Simulation summary

According to Stillinger-Weber (force field), ordered Cd0.8Hg0.2Se (No. 44) has a frequency of the lowest Γ-point optical mode (negative values denote imaginary frequencies) of 52.39 cm⁻¹.
According to MACE-MPA-0 (machine-learned potential), Hf2ZrVO8 (No. 65) (biaxial ε_∥ = -2.4%, (001) plane) has a strain energy E_s of 13.01 meV atom⁻¹ and an average in-plane normal stress (+ tensile, − compressive) of -7.189 GPa.
At the PET-MAD-S 1.6 (machine-learned potential) level, Pd6Ge2Si (No. 174) shows an elastic stiffness c44 of 65.82 GPa, a ν_H of 0.392, a polycrystalline longitudinal elastic wave velocity v_l of 4.497 km/s, a polycrystalline shear wave velocity of 1.892 km/s and a Debye temperature from elastic wave velocities of 259.5 K.
According to PBE, ordered Ge0.75Si0.25 (No. 160) (shear strain of +2.4% between the [0001] and [11-20] directions) (remark: doubtful: the gap is so narrow that the bands may be crossed or inverted) has a computed minimum direct energy gap of 0.146 eV.
At the PBEsol level, BaIn2Al2 (No. 44) (+3.6% biaxial strain parallel to (001), zero out-of-plane strain) shows an average DOS within approximately ±0.2 eV of the Fermi level of 0.327 states/eV per atom, a strain energy E_s of 19.60 meV atom⁻¹ and an average in-plane normal stress (+ tensile, − compressive) of 3.161 GPa.
At the PBE level, MgSiO3 (No. 12) (biaxial ε_∥ = +3%, (001) plane) shows an electron effective mass of 0.43 mₑ.
At the EAM (force field) level, AuAg3 (No. 166) shows a volume per atom of 16.9 Å^3/atom.
At the PBE level, baddeleyite-type HfO2 shows an electron effective mass of 1.48 mₑ.